DFT results

Task: estimate the SevenNet-0 (machine-learned potential) result for ScHfS [P4/nmm].
Answer: volume per atom 19.3 Å³/atom

Task: estimate the LDA result for NiPtSb2 [P-3m1, No. 164].
Answer: volume per atom 18.4 Å³/atom

Q: What does PET-OMAD-S (machine-learned potential) give for W2IrRh [Cmmm, No. 65]?
A: The volume per atom is 14.6 Å³/atom.

Task: estimate the PBEsol result for Ti3InSi2 [P4/mmm, No. 123].
Answer: volume per atom 15.5 Å³/atom